Q: What does LAK on r2SCAN geometries give for an In atom (neighbours O at 2.07, 2.13, 2.20, 2.24 and 2.29 Å; H at 1.96 Å; nearest metal Zn at 3.02 Å; 1.96 Å from the defect) at interstitial H (charge 0; as H on metal; nearest metals Zn at 1.8 Å, In at 2.0 Å, In at 2.7 Å, Zn at 2.9 Å and Zn at 3.6 Å) in a-InGaZnO (In:Ga:Zn = 5:1:3) (remark: a learned potential made the glass; the structure isn't a minimum in HSE06; the isotropic part lacks core polarization; this form is never the stable one in HSE06)?
A: The isotropic ¹¹⁵In hyperfine coupling is -51.0 MHz, the principal ¹¹⁵In hyperfine value (smallest in size) is -7.0 MHz, the principal ¹¹⁵In hyperfine value (middle in size) is -72.0 MHz and the principal ¹¹⁵In hyperfine value (largest in size) is -75.0 MHz.

Task: estimate the HSE06 ΔSCF result for a Si atom (bonded to 3 N at 1.71 to 1.75 Å and 1 Si at 2.33 Å; 0.0 Å from the defect's centre; 5.4 Å into the amorphous Si3N4 from the interface) at a Si dangling bond (backed by three N) (charge -1; 5.4 Å into the amorphous Si3N4 from the interface) in a stack of SiO2 on the Si3N4 substrate in model 2 (remark: atoms' shifts narrowly missed their lab check; one small model of the interface; the defect has rebonded away from its first site; the frozen core made Si's shifts 12% too large in test molecules; not converged with the cell's size).
Answer: core-level Si 2p binding-energy shift (relative to the mean line inside the amorphous Si3N4 without the defect) -1.16 eV

Task: estimate the ωB97M-V//PBE0-D3(BJ) result for the gas-phase reaction SiCl3Br → SiCl2Br + Cl.
Answer: bond dissociation enthalpy at 298 K 456.1 kJ/mol, Gibbs energy of reaction at 298 K and 1 bar 411 kJ/mol, Gibbs energy of reaction at 500 K and 1 bar 380 kJ/mol and Gibbs energy of reaction at 700 K and 1 bar 349 kJ/mol

Q: What does r²SCAN give for an O atom (bonded to 2 In and 1 Ga at 1.86 to 2.16 Å) in amorphous In-Ga-Zn oxide (In:Ga:Zn = 2:1:1) (defect-free, quenched sample 1) (remark: such values missed their lab check; a learned potential made the glass)?
A: The quadrupole coupling C_Q of ¹⁷O is 5.07 MHz and the field-gradient asymmetry η is 0.26.

Q: What does LDA on r2SCAN geometries give for shear displacement of 1/6[11-2] across the (111) slip plane in BAs (F-43m, No. 216) (glide set, p-type, free carriers 2×10²⁰ /cm³) (remark: not checked against measurements)?
A: The unstable stacking fault energy (relaxed only along the normal) is 2371 mJ/m² and the fault energy after the whole slip (relaxed only along the normal) is 28.0 mJ/m².

Q: What does rev-vdW-DF2 give for CH2CHCHCH2O on Ru(0001) (remark: this method missed its lab check)?
A: The formation energy (against CH4(g), H2O(g) and H2(g)) is 2.64 eV.

Q: What does ωB97M-V//ωB97X-D3(BJ) give for gaseous RhCp(CO)(py) (name: carbonyl(cyclopentadienyl)(pyridine)rhodium)?
A: The C 2p share of the extra electron's orbital in the relaxed anion is 69 %, the N 2p share of the extra electron's orbital in the relaxed anion is 26 % and the root-mean-square radius of the extra electron's orbital in the relaxed anion is 2.1 Å.

Task: estimate the HSE06-D3(BJ)//r2SCAN+rVV10 result for the etch step PF3(g) → F (on 1 Zr) + PF2 (on 1 O and 2 Zr) (PF3 breaking its P-F bond) on bare (-111) surface of monoclinic ZrO2 (supercell cross-section 1.33 nm²).
Answer: computed gap of the thin slab with its surface states (before the step) 5.25 eV, highest occupied level of the slab (before the step, relative to vacuum) -7.57 eV, lowest unoccupied level of the slab (before the step, relative to vacuum) -2.32 eV and computed gap of the thin slab with its surface states (with the products adsorbed) 5.20 eV

Task: estimate the HSE result for S on N's site in β-Si3N4 (P63/m) (on the N site with 3 Si neighbours at a mean 1.73 Å, net spin 1 μB at charge 0 and 0 μB at charge -1) (remark: one charge is never the lowest (negative U); such values missed their lab check).
Answer: relaxation energy (charge 0, from the geometry of charge -1) 1.27 eV, Huang Rhys factor (charge 0, from the geometry of charge -1) 28, effective phonon energy (charge 0, along the 0/-1 configuration coordinate) 41 meV, relaxation energy (charge -1, from the geometry of charge 0) 1.38 eV, Huang Rhys factor (charge -1, from the geometry of charge 0) 27 and effective phonon energy (charge -1, along the 0/-1 configuration coordinate) 46 meV

Q: What does RPBE on r2SCAN+rVV10 geometries give for (001)-oriented polar orthorhombic Hf0.5Zr0.5O2 (space group Pca2_1) between short-circuited titanium-terminated TiN(111) electrodes (8 cation planes thick, ordered alloy, rock-salt TiN strained to fit the film, abrupt single-domain model, polarization counted from cubic fluorite, with 1/2 O added for each outermost cation at its top interface, at the top electrode) (remark: the same calculation in r2SCAN+rVV10 missed its lab check; includes any change in the interface's bonding)?
A: The change in the electron barrier on polarization switching (pointing away from the electrode minus toward it) is 0.21 eV.

Task: estimate the PBE0-D3(BJ) result for the gas-phase reaction Al(C2H5)F2 → Al(C2H5)F + F (remark: not checked against measurements).
Answer: reaction enthalpy at 298 K 631.4 kJ/mol and reaction entropy at 298 K and 1 bar 138 J/(mol K)

Q: What does LDA give for Ce-doped tetragonal Hf0.5Zr0.5O2 (P42/nmc) with 6.25% of the cation sites substituted (-1% biaxial strain relative to the polar phase's (001) plane, lowest-energy orientation for this phase, one Hf15Zr15Ce2O64 SQS cell) (remark: not checked against measurements)?
A: The shortest edge of the pseudocubic cell is 4.974 Å, the middle edge of the pseudocubic cell is 5.056 Å and the longest edge of the pseudocubic cell is 5.163 Å.

Q: What does B2GP-PLYP-D3(BJ)//ωB97X-D3(BJ) give for gaseous PdCp (name: (cyclopentadienyl)palladium) (remark: not checked against measurements)?
A: The anion vertical detachment energy (the anion is rearranged) is 1.87 eV.

Q: What does HSE06 on r2SCAN geometries give for an O atom (bonded to 3 In and 1 Zn at 2.12 to 2.28 Å) in a-InGaZnO (In:Ga:Zn = 10:1:1) (defect-free, melt-quenched sample 3) (remark: such values missed their lab check; a learned potential made the glass)?
A: The quadrupole coupling C_Q of ¹⁷O is -2.13 MHz.

Task: estimate the ωB97M-V/SMD//B3LYP-D4 with 12 explicit outer waters and a learned potential's vibrations result for the aqueous conversion of [MoO2(C6H7O7)(OH)] (octahedral, singlet, ligand bound by 1 alcohol O and 2 carboxyl O, protonated at carboxyl O ×3) to [MoO(C6H6O7)(OH)2] (octahedral, singlet, ligand bound by 1 alcohol O and 2 carboxyl O, protonated at carboxyl O ×2) (balanced by liquid water; ligand, in any protonation state: citrate) (remark: not checked against measurements; unsure by about 10 kJ/mol).
Answer: standard Gibbs energy change at 25 °C 27.0 kJ/mol

Task: estimate the ωB97M-V//r2SCAN+rVV10 result for SiH4 adsorbed on amorphous SiO2 with 4.1 OH per nm² (1.45 nm² cell) (remark: not checked against measurements; one patch of a glass that a learned potential made; the slab has a lower form).
Answer: molecular adsorption energy (negative if bound) -0.37 eV

Task: estimate the r2SCAN on r2SCAN+rVV10 geometries result for an N atom (bonded to 2 C and Hf) of intact adsorbed Hf(NMe2)4 on bare CoSi2(111), ending in a Si-Co-Si trilayer (coverage 0.91 per nm²) (remark: the hole is probably overscreened in this small cell).
Answer: Bader charge of N (with the core hole, counting its charge) -1.18 e and adsorbate's gain of Bader electrons with the core hole (which overstates the charge transfer) 0.67

Task: estimate the RPBE//rev-vdW-DF2 result for the reaction Al(hfac)(CH3)* → Al(hfac)* + CH3* on Rh(211) (hfac: hexafluoroacetylacetonate).
Answer: activation barrier from the adsorbed reactant 0.05 eV

Q: What does HISS give for interstitial O in non-crystalline Ga-Zn oxide of metal ratio Ga:Zn = 5:1 (site of a peroxide dumbbell at defect charge 0, one O lying 1.88 Å from Ga and 2.33 Å from Zn, its partner 1.96 Å from Ga and 2.05 Å from Zn, Fermi level at EC, half of one O2 molecule as reference) (remark: a learned potential made the glass; not checked against measurements, and a related check on crystals missed; a single hole may be bound too weakly; one site in one model)?
A: The formation energy (charge -1) is 0.06 eV.

Q: What does B2GP-PLYP-D3(BJ)//ωB97X-D3(BJ) give for the gas-phase dissociative ionization e⁻ + SiEtCl2 → SiEtCl + Cl⁺ + 2 e⁻ (remark: not checked against measurements)?
A: The thermochemical threshold energy at 0 K is 16.29 eV.

Q: What does r2SCAN+rVV10 give for polar orthorhombic ZrO2 (space group Pca2_1) with 3.12% of the cations replaced by Y and 3.12% by V (mechanically free, single Zr30YVO64 SQS, monodomain, long axis as 1, polarization as 3, sign of P taken from the fluorite reference) (remark: not checked against measurements)?
A: The piezoelectric constant d33 is -2.6 pm/V, the piezoelectric constant d31 is -4.8 pm/V, the piezoelectric constant d32 is -3.3 pm/V, the piezoelectric constant d15 is -5.1 pm/V, the piezoelectric constant d24 is 9.3 pm/V and the piezoelectric constant d33,f of a clamped film (along c) is -4.96 pm/V.

Task: estimate the B2GP-PLYP-D3(BJ)//ωB97X-D3(BJ) result for I atom loss from gaseous SiBr2I2 to form SiBr2I (remark: not checked against measurements).
Answer: bond dissociation energy at 0 K 2.89 eV

Q: What does ωB97M-V/SMD//B3LYP-D4 give for the intermediate state in Si-O bond cleavage by HF(aq) in SiO2 modeled as the cluster Si(OH)3-OSi(OH)F2 (3 further explicit waters, etchant at 1 mol/L, associative path; at this point: adduct)?
A: The Si-O Wiberg bond order (bond to the leaving group) is 0.53, the intrinsic atomic orbital charge on the central Si is 1.93 e, the intrinsic atomic orbital charge on the leaving O is -1.04 e and the Si-F Wiberg bond order (new bond) is 0.48.

Q: What does ωB97M-V//ωB97X-D3(BJ) give for gaseous MoCl5(SH) (name: pentachloro(sulfanyl)molybdenum) (remark: not checked against measurements)?
A: The vertical ionization energy is 10.22 eV and the adiabatic ionization energy (the cation is rearranged) is 7.54 eV.

Q: What does HSE give for Cl on the C site next to a vacant C site (Cl_C–Va_C) in 4H-SiC (4H polytype, charge +2, spin 1/2, on the quasi-cubic site of C and the quasi-cubic site of C, about C1 symmetry, nucleus: Si with 2 C at 2.01 to 2.04 Å and 3 Si at 2.30 to 2.65 Å, 2.65 Å from the atom with the most spin) (remark: the isotropic part lacks core polarization)?
A: The principal ²⁹Si hyperfine value (smallest in size) is 63.9 MHz, the principal ²⁹Si hyperfine value (middle in size) is 85.2 MHz and the principal ²⁹Si hyperfine value (largest in size) is 95.7 MHz.

Task: estimate the a collision-limit estimate on PBE0-D3(BJ) with Lindemann falloff result for the gas-phase reaction SiH3OH → SiH2OH + H (remark: not checked against measurements).
Answer: log10 of an upper bound on the rate constant in s⁻¹ (300 °C, in 100 Pa of N2) -17.8

Q: What does ωB97M-V//PBE0-D3(BJ) give for the gas-phase reaction Te(iPr)Cl → TeCl + iPr (remark: spin-orbit coupling is treated only roughly)?
A: The bond dissociation enthalpy at 298 K is 202.5 kJ/mol, the Gibbs energy of reaction at 298 K and 1 bar is 153 kJ/mol, the Gibbs energy of reaction at 500 K and 1 bar is 118 kJ/mol and the Gibbs energy of reaction at 700 K and 1 bar is 84 kJ/mol.

Q: What does PBEsol + transition-state theory with r2SCAN vibrations give for a vacant Si site (Va_Si) in ZrSi2 (Cmcm, No. 63) (remark: the same calculation in r2SCAN missed its lab check on diffusion in compounds)?
A: The log10 of the defect's own diffusion coefficient in cm²/s at 300 °C (along b) is -15.2.

Q: What does rev-vdW-DF2 give for the reaction Mo((CH3)3CN)2(N(CH3)2)2(g) + 4 SiH2I2(g) → MoSi2(s) + 2 CH3C(CH2)CH3(g) + 2 SiI4(g) + 2 CH3NCH2(g) + 6 H2(g) + N2(g) (remark: this method missed its lab check, putting depositions too far uphill)?
A: The electronic reaction energy is 2.17 eV, the reaction free energy with each gas at 1 bar (200 °C) is -3.49 eV, the reaction free energy with each gas at 1 bar (300 °C) is -4.49 eV and the reaction free energy with each gas at 1 bar (400 °C) is -5.50 eV.

Q: What does GGA-PBEsol give for O_N in the TaN(001)/a-SiO2/TaN(001) stack with 4.0 excess O per nm² (electrode surface layer at interface 1, local coordination 5×Ta, areal concentration 8.0×10¹³ cm⁻²) (remark: one site in one model; only its sign was checked against measurements)?
A: The shift of the electron barrier (positive if the effective work function rises) is -0.04 eV.

Task: estimate the harmonic transition-state theory on RPBE//rev-vdW-DF2 result for the conversion of the adsorbates Al(CH3CH(CH2)CH3)3 and CuI into the adsorbates Al(CH3CH(CH2)CH3)3I and Cu on θ-CuAl2(001) terminated by aluminum (remark: only an estimate, as no saddle converged; further bonds break past the saddle).
Answer: log10 of the forward rate constant in s⁻¹ (200 °C, per site at unit coverages) -7.6, log10 of the forward rate constant in s⁻¹ (300 °C, per site at unit coverages) -4.3 and log10 of the forward rate constant in s⁻¹ (400 °C, per site at unit coverages) -1.9

Task: estimate the r2SCAN+rVV10 result for cation-deficient rocksalt GaN with 6.25% Zr and 2.08% compensating vacancies on the cation sublattice (fully relaxed, single Ga44Zr3N48 SQS) (remark: not checked against measurements).
Answer: lattice constant a 4.243 Å